## ordered Zr0.5Ti0.5CuGe2 in P4mm
r2SCAN results
number of electrons in occupied 4d states per Zr atom: 3.2
centre of gravity of the occupied Zr 4d states with respect to the Fermi energy: -2.27 eV
number of electrons in occupied 3d states per Ti atom: 3.0
centre of gravity of the occupied Ti 3d states with respect to the Fermi energy: -1.70 eV
number of electrons in occupied 3d states per Cu atom: 9.7
centre of gravity of the occupied Cu 3d states with respect to the Fermi energy: -3.38 eV

## KGdP4O12 in P21
r2SCAN results
number of electrons in occupied 3p states per P atom: 1.1
occupied P 3p band centre relative to the VBM: -5.70 eV
number of electrons in occupied 2p states per O atom: 5.0
occupied O 2p band centre relative to the VBM: -2.85 eV

## titanium(II) oxide (TiO) in P1
r2SCAN+U results
number of electrons in occupied 3d states per Ti atom: 2.5
occupied Ti 3d band centre relative to the VBM: -2.67 eV
number of electrons in occupied 2p states per O atom: 5.0
occupied O 2p band centre relative to the VBM: -6.38 eV

## ScWTcOs in F-43m
r2SCAN results
number of electrons in occupied 5d states per Os atom: 7.0
centre of gravity of the occupied Os 5d states with respect to the Fermi energy: -3.34 eV

## K3Sc3HfSe8 in R-3m
r2SCAN+rVV10 results
number of electrons in occupied 3p states per K atom: 6.0
occupied K 3p band centre relative to the VBM: -13.68 eV
number of electrons in occupied 3d states per Sc atom: 1.6
number of electrons in occupied 5d states per Hf atom: 2.6
number of electrons in occupied 4p states per Se atom: 4.9
occupied Se 4p band centre relative to the VBM: -2.14 eV

## RbScSnTe3 in P21/m
r2SCAN+rVV10 results
number of electrons in occupied 5p states per Sn atom: 2.2
number of electrons in occupied 5s states per Te atom: 1.8
occupied Te 5s band centre relative to the VBM: -10.98 eV
number of electrons in occupied 5p states per Te atom: 4.7
occupied Te 5p band centre relative to the VBM: -2.40 eV

## Ba2Ga3Si in P-6m2
r2SCAN results
number of electrons in occupied 3p states per Si atom: 3.3
centre of gravity of the occupied Si 3p states with respect to the Fermi energy: -2.80 eV

## TlPuS2 in P63/mmc
r2SCAN+rVV10 results
number of electrons in occupied 3p states per S atom: 4.5
occupied S 3p band centre relative to the VBM: -3.25 eV

## La2MgGa3Al4 in P-4m2
r2SCAN results
number of electrons in occupied 4p states per Ga atom: 2.4
centre of gravity of the occupied Ga 4p states with respect to the Fermi energy: -3.36 eV
number of electrons in occupied 3p states per Al atom: 2.1
centre of gravity of the occupied Al 3p states with respect to the Fermi energy: -3.42 eV

## Y4NiSn8 in Pmm2
r2SCAN results
number of electrons in occupied 4d states per Y atom: 2.2
centre of gravity of the occupied Y 4d states with respect to the Fermi energy: -2.17 eV
number of electrons in occupied 3d states per Ni atom: 8.9
centre of gravity of the occupied Ni 3d states with respect to the Fermi energy: -2.16 eV
number of electrons in occupied 5s states per Sn atom: 1.4
centre of gravity of the occupied Sn 5s states with respect to the Fermi energy: -7.40 eV

## BaAs2S4 in P1
r2SCAN+rVV10 results
number of electrons in occupied 5p states per Ba atom: 6.0
occupied Ba 5p band centre relative to the VBM: -12.35 eV
number of electrons in occupied 4s states per As atom: 1.8
occupied As 4s band centre relative to the VBM: -10.46 eV
number of electrons in occupied 4p states per As atom: 2.8
number of electrons in occupied 3p states per S atom: 4.7

## Li5AlSi2O8 in C2
r2SCAN results
number of electrons in occupied 3p states per Al atom: 0.7
occupied Al 3p band centre relative to the VBM: -4.29 eV
number of electrons in occupied 3p states per Si atom: 0.9
occupied Si 3p band centre relative to the VBM: -3.80 eV
number of electrons in occupied 2p states per O atom: 5.3
occupied O 2p band centre relative to the VBM: -2.31 eV

## CaYPd4Ge2 in P-6m2
r2SCAN results
number of electrons in occupied 4d states per Y atom: 1.9
centre of gravity of the occupied Y 4d states with respect to the Fermi energy: -2.78 eV
number of electrons in occupied 4d states per Pd atom: 9.3
centre of gravity of the occupied Pd 4d states with respect to the Fermi energy: -3.38 eV
number of electrons in occupied 4s states per Ge atom: 1.5
centre of gravity of the occupied Ge 4s states with respect to the Fermi energy: -8.96 eV

## MgSO4 in Pnma
r2SCAN results
number of electrons in occupied 3p states per S atom: 1.2
occupied S 3p band centre relative to the VBM: -6.13 eV
number of electrons in occupied 2p states per O atom: 5.0
occupied O 2p band centre relative to the VBM: -2.84 eV

## WMo2Se2S4 in P3m1
r2SCAN+rVV10 results
number of electrons in occupied 5d states per W atom: 4.9
number of electrons in occupied 4d states per Mo atom: 5.2
occupied Mo 4d band centre relative to the VBM: -3.28 eV
number of electrons in occupied 4p states per Se atom: 4.2
occupied Se 4p band centre relative to the VBM: -3.34 eV
number of electrons in occupied 3p states per S atom: 4.3

## K3Ca2WO6 in C2/m
r2SCAN+U results
number of electrons in occupied 3p states per K atom: 5.9
occupied K 3p band centre relative to the VBM: -14.59 eV
number of electrons in occupied 5d states per W atom: 3.3
occupied W 5d band centre relative to the VBM: -4.92 eV
number of electrons in occupied 2p states per O atom: 5.2
occupied O 2p band centre relative to the VBM: -3.68 eV